DFT results

compound & space group & functional & bulk modulus [GPa] \\
\hline
orthorhombic perovskite lanthanum indate & - & r2SCAN & 159 \\
Pd$_{12}$Cu$_{6}$Te & R-3 & r2SCAN & 168 \\
Ti$_{2}$TcCo & Fm-3m & r2SCAN & 189 \\
LiNi$_{3}$AlO$_{5}$ & C2/m & r2SCAN+U & 192 \\
Li$_{7}$Nb$_{8}$O$_{24}$ & P1 & r2SCAN & 109 \\
L21 Ru$_{2}$NbAl & - & r2SCAN & 249 \\
CaFeV(P$_{2}$O$_{7}$)$_{2}$ & P1 & r2SCAN+U & 64 \\
Ga$_{3}$AlN$_{4}$ & Pm & r2SCAN & 201 \\
monoclinic ScOF & P21/c & r2SCAN & 156 \\
BaLuAgSe$_{3}$ & Cmcm & r2SCAN+rVV10 & 53 \\
Cd$_{3}$ZnS$_{4}$ & P-43m & r2SCAN+rVV10 & 67 \\
Sr$_{3}$Si$_{2}$As$_{4}$ & C2/c & r2SCAN & 46 \\